First-principles data

Formula  Symmetry  Case  Theory  Remark  Result
InGaSe2  No. 44  2D form, layer number N = 1  HSE06+D3  -  cleaving energy 0.20 J/m^2
Ti2PdNi2  P4/mbm  (100) surface, 13.5 Å film  PBEsol  -  surface energy σ 2.43 J/m^2
Sc2CoAl4Ge2  I4/mmm  Si substituting for Ge, 1 in 8  HSE06  -  DOS within ~0.4 eV of EF 0.230 states/eV per atom
TiNb2Ge2  No. 127  -  LDA (VWN)  -  DOS within ~0.4 eV of EF 0.453 states/eV per atom
Pb7GaSn  No. 149  -  r²SCAN  -  ρ_calc 10.20 g cm⁻³; mean nearest-neighbor separation 3.377 Å; a 6.050 Å; lattice constant c 8.417 Å; Sn–neighbour distance averaged over the 12 closest atoms 3.439 Å; Ga–neighbour distance averaged over the 12 closest atoms 3.432 Å
Ba2CaRuO6  No. 87  -  PBEsol  not the ground state  C13 76.10 GPa; C33 216.2 GPa; C44 20.09 GPa; largest atomic spin magnetic moment 1.005 μB; Hill-averaged Poisson ratio 0.349
Zn4Hg4TeSSe6  No. 6  -  PBEsol  -  highest Γ-point phonon frequency of the simulation cell 285.5 cm^-1; alloy formation enthalpy from the R3m parent compounds Zn2Hg2SSe3 and Zn2Hg2TeSe3 1.549 meV/atom
YZr2Ga  Cmcm  (110) surface, 12.5 Å film  HSE06  -  E_vac − EF 3.02 eV
(100) Ir3RhAl4 surface  No. 139  d_slab = 10.6 Å  PET-OMAD-S (machine-learned potential)  -  surface energy σ 2.03 J/m^2
BaCuGa2  Cmcm  (001) surface, 10.6 Å film  r²SCAN  doubtful  DOS within ~0.2 eV of EF 0.431 states/eV per atom
Sc3ZrO  No. 8  neutral Zr vacancy (12-fold site), 30-atom cell, chemical potentials of the pure elements  r²SCAN  -  formation energy E_f 2.22 eV
In7GaS8  Pm  -  MACE-MPA-0 (machine-learned potential)  -  formation energy from the elements -0.50 eV per atom
SnZrCl6  No. 148  neutral Sn vacancy, 32-atom supercell  HSE06  -  calculated ε(lowest unoccupied) − ε(highest occupied) 1.411 eV
Ni6HfGe4  No. 187  neutral Ge vacancy (6-fold site), 33-atom cell, chemical potentials of the pure elements  mBEEF  doubtful: it includes the strain energy of another functional's geometry  formation energy E_f 2.38 eV
La6GaSb2  P-62m  (10-10) surface, 22.1 Å film  HISS  doubtful: it includes the strain energy of another functional's geometry  surface energy σ 0.74 J/m^2
(001) Zr2RhNi6 surface  No. 12  d_slab = 18.0 Å  BEEF-vdW  doubtful: it includes the strain energy of another functional's geometry  surface energy σ 2.16 J/m^2
Cd3Zn3S2Te4  No. 6  -  r²SCAN  -  Te–neighbour distance averaged over the 4 closest atoms 2.737 Å
Al5As3Sb2  No. 160  P replacing As (site 1 of 3), 1 out of 21  PET-OMAD-S (machine-learned potential)  -  substitution energy E_sub -0.14 eV
KBiSe2  R3m  (11-20) surface, 6.3 Å film  MACE-MPA-0 (machine-learned potential)  -  surface energy σ 0.41 J/m^2
HgSbTeI  No. 8  -  PET-OMat-S (machine-learned potential)  -  lowest Γ-point phonon frequency excluding acoustic modes (imaginary reported as negative) 38.77 cm^-1
Rb5CuBi2  No. 166  -  HSE06  -  formation energy from the elements -0.35 eV per atom
(110) Pd5Zn4Al surface  No. 123  d_slab = 4.4 Å  PBEsol  -  surface energy σ 1.40 J/m^2
Li9SiGe2  No. 71  -  MACE-MPA-0 (machine-learned potential)  -  volume per atom 15.1 Å³ per atom
Au4Ag  No. 139  In replacing Ag, 1 out of 5  MACE-MPA-0 (machine-learned potential)  -  substitution energy E_sub -0.31 eV
Ti8C5  No. 166  Cl replacing C (site 2 of 3), 1 out of 10  r²SCAN  -  DOS within ~0.4 eV of EF 0.459 states/eV per atom
Sc2Ni2O7  No. 227  Co replacing Ni, 1 out of 8  HSE06  -  a 9.417 Å; ⟨dNN⟩ (dopant site, 6-fold coordination) 1.845 Å; volume change per atom 0.128 %
PdSn4  No. 12  Pb replacing Sn (site 3 of 3), 1 out of 24  PBEsol  -  DOS within ~0.4 eV of EF 0.459 states/eV per atom
(100) TiAuAl surface  No. 107  d_slab = 8.8 Å  r2SCAN+rVV10  -  E_vac − EF 3.91 eV
ZrRuPdGa  No. 119  neutral Zr vacancy, 32-atom cell, chemical potentials of the pure elements  r2SCAN+rVV10  -  formation energy E_f 3.50 eV
Mg2RhSn  No. 194  Ni replacing Rh, 1 out of 8  HSE06  -  substitution energy E_sub 1.02 eV
Mn2NiPd9Ga2  No. 8  short dopant–dopant distance  r²SCAN  -  DOS within ~0.4 eV of EF 0.524 states/eV per atom; near-EF spin polarization -27.39 %; largest atomic spin magnetic moment 4.252 μB
MgB4  Pnma  -  TASK  -  calculated largest spacing between adjacent energy levels near the Fermi level 0.534 eV; calculated ε(lowest unoccupied) − ε(highest occupied) 0.534 eV